Computed values

Task: estimate the r2SCAN result for monoclinic Cs6Ge2O7 [P21/c, monoclinic] (remark: with most of the surface rearranged).
Answer: elongation of the Wulff shape 1.06, flatness of the Wulff polyhedron 1.73, percentage of total facet area from the dominant form in the equilibrium morphology 33 %, mean specific surface energy of the Wulff polyhedron 0.28 J m-2 and ΔEf (5 nm particle) -1.771 eV per atom

Q: What does r2SCAN give for cubic AlV2O4?
A: The elongation of the Wulff shape is 1.02, the flatness of the Wulff polyhedron is 1, the mean specific surface energy of the Wulff polyhedron is 1.96 J m-2, the ΔEf (5 nm particle) is -2.676 eV per atom, the sphericity of the Wulff shape is 0.96 and the A({001})/A_total from the Wulff construction is 3.3 %.